| Formula | Symmetry | System | Method | Result | lab value |
|---|---|---|---|---|---|
| orthorhombic LiNiMoCl<sub>6</sub> | P222<sub>1</sub>, No. 17 | transition: Néel | PBE+U linear response | Weiss constant θ from linear-response J<sub>ij</sub> -218 K | - |
| orthorhombic NiSiN<sub>2</sub> | I2<sub>1</sub>2<sub>1</sub>2<sub>1</sub>, No. 24 | - | r2SCAN linear response | Weiss constant θ from linear-response J<sub>ij</sub> -568 K | - |
| monoclinic SrMnP<sub>2</sub> | P2<sub>1</sub>/m, No. 11 | - | r2SCAN linear response | Weiss constant θ from linear-response J<sub>ij</sub> -3221 K | - |
| tetragonal MnTlP | P4/nmm, No. 129 | - | r2SCAN linear response | Weiss constant θ from linear-response J<sub>ij</sub> -1965 K | - |
| monoclinic CuNiO<sub>2</sub> | C2/m, No. 12 | transition: Néel | r2SCAN linear response | Weiss constant θ from linear-response J<sub>ij</sub> -241 K | - |
| layered LiVO<sub>2</sub> | - | - | r2SCAN linear response | Weiss constant θ from linear-response J<sub>ij</sub> -177 K | Curie-Weiss temperature = -1800 K (fit above 500 K transition, paramagnetic phase) |
| Ca3MnAsF5 | P4/nmm | transition: Néel | r2SCAN linear response | Weiss constant θ from linear-response J<sub>ij</sub> -2905 K | - |
| Mn2RhPt | Fm-3m | transition: Curie | r2SCAN linear response | Weiss constant θ from linear-response J<sub>ij</sub> 531 K | - |
| tetragonal BaMn<sub>2</sub>As<sub>2</sub> | I4/mmm, No. 139 | - | r2SCAN linear response | Weiss constant θ from linear-response J<sub>ij</sub> -2406 K | - |
| monoclinic NaV<sub>2</sub>O<sub>5</sub> | C2/m, No. 12 | - | r2SCAN linear response | Weiss constant θ from linear-response J<sub>ij</sub> 248 K | - |
| monoclinic CuWO<sub>3</sub>F<sub>2</sub> | Cc, No. 9 | transition: Néel | r2SCAN linear response | Weiss constant θ from linear-response J<sub>ij</sub> -20 K; width of the magnon spectrum calculated by linear response 12 meV; magnon velocity from linear response 12.4 km s⁻¹ | - |
| cubic Ba<sub>2</sub>ReTcO<sub>6</sub> | Fm-3m, No. 225 | transition: Curie | PBE linear response | Weiss constant θ from linear-response J<sub>ij</sub> -735 K; width of the magnon spectrum calculated by linear response 367 meV | - |
| Mg3CoO4 | Pm-3m | transition: Néel | r2SCAN linear response | Weiss constant θ from linear-response J<sub>ij</sub> -544 K; width of the magnon spectrum calculated by linear response 104 meV; magnon velocity from linear response 41.4 km s⁻¹ | - |
| TlPdBr3 | Cmcm | transition: Néel | r2SCAN linear response | Weiss constant θ from linear-response J<sub>ij</sub> -250 K; width of the magnon spectrum calculated by linear response 178 meV; magnon velocity from linear response 97.6 km s⁻¹ | - |
| rhombohedral NiMn<sub>3</sub>Fe<sub>4</sub>O<sub>12</sub> | R32, No. 155 | - | r2SCAN linear response | Weiss constant θ from linear-response J<sub>ij</sub> -852 K | - |
| tetragonal CsCoFeO<sub>4</sub> | I-4, No. 82 | transition: Curie | r2SCAN linear response | Weiss constant θ from linear-response J<sub>ij</sub> -2232 K; width of the magnon spectrum calculated by linear response 306 meV | - |
| monoclinic V<sub>3</sub>O<sub>5</sub>(OH) | Cm, No. 8 | transition: Curie | PBE linear response | Weiss constant θ from linear-response J<sub>ij</sub> 1002 K; width of the magnon spectrum calculated by linear response 668 meV; spin-wave stiffness D from linear response 434 meV Å² | - |
| KVF3 | P63/mmc | transition: Néel | r2SCAN linear response | Weiss constant θ from linear-response J<sub>ij</sub> -540 K; width of the magnon spectrum calculated by linear response 79 meV; magnon velocity from linear response 29.6 km s⁻¹ | KVF3 (cubic perovskite, Pm-3m): Curie-Weiss temperature = -220 K (magnetic susceptibility) |
| rhombohedral CrTiO<sub>3</sub> | R-3, No. 148 | - | r2SCAN linear response | Weiss constant θ from linear-response J<sub>ij</sub> -147 K | - |
| NiAs-type MnAs | - | transition: Curie | r2SCAN linear response | Weiss constant θ from linear-response J<sub>ij</sub> 783 K; width of the magnon spectrum calculated by linear response 151 meV | Curie-Weiss temperature = 285 K (NiAs type, from linear region above about 400 K, magnetic susceptibility) |
| hexagonal CsVBr<sub>3</sub> | P6<sub>3</sub>/mmc, No. 194 | transition: Néel | PBE+U linear response | Weiss constant θ from linear-response J<sub>ij</sub> -276 K | - |
| cubic FeIrGe | F-43m, No. 216 | transition: Curie | PBE linear response | Weiss constant θ from linear-response J<sub>ij</sub> 882 K; width of the magnon spectrum calculated by linear response 206 meV; spin-wave stiffness D from linear response 489 meV Å² | - |
| α-MnSe | Fm-3m | transition: Néel | r2SCAN linear response | Weiss constant θ from linear-response J<sub>ij</sub> -341 K; width of the magnon spectrum calculated by linear response 22 meV; magnon velocity from linear response 11.9 km s⁻¹ | Curie-Weiss temperature = -361 K (α, magnetic susceptibility) |
| tetragonal Fe<sub>5</sub>Al<sub>4</sub> | I4/mmm, No. 139 | transition: Curie | PBE linear response | Weiss constant θ from linear-response J<sub>ij</sub> 1128 K; width of the magnon spectrum calculated by linear response 522 meV | - |
| CuFeF6 | P21/c | transition: Curie | PBE+U linear response | Weiss constant θ from linear-response J<sub>ij</sub> -440 K; width of the magnon spectrum calculated by linear response 269 meV; spin-wave stiffness D from linear response 725 meV Å² | - |
| orthorhombic VO | Cmcm, No. 63 | - | r2SCAN linear response | Weiss constant θ from linear-response J<sub>ij</sub> -1926 K | - |
| CuO | P42/mmc | - | r2SCAN linear response | Weiss constant θ from linear-response J<sub>ij</sub> -246 K | - |
| Al2V3Mo7O18 | P1 | transition: Curie | r2SCAN+U linear response | Weiss constant θ from linear-response J<sub>ij</sub> -1054 K; width of the magnon spectrum calculated by linear response 280 meV | - |
| RbVF4 | P4/mmm | - | r2SCAN linear response | Weiss constant θ from linear-response J<sub>ij</sub> -86 K | - |
| cubic Co<sub>8</sub>N | Fm-3m, No. 225 | transition: Curie | r2SCAN linear response | Weiss constant θ from linear-response J<sub>ij</sub> 1930 K; width of the magnon spectrum calculated by linear response 940 meV | - |
| orthorhombic KMn<sub>4</sub>AsTe<sub>3</sub> | Amm2, No. 38 | transition: Néel | r2SCAN linear response | Weiss constant θ from linear-response J<sub>ij</sub> -2004 K; width of the magnon spectrum calculated by linear response 123 meV | - |
| C15 HfFe2 | Fd-3m | transition: Curie | PBE linear response | Weiss constant θ from linear-response J<sub>ij</sub> 1189 K; width of the magnon spectrum calculated by linear response 544 meV | - |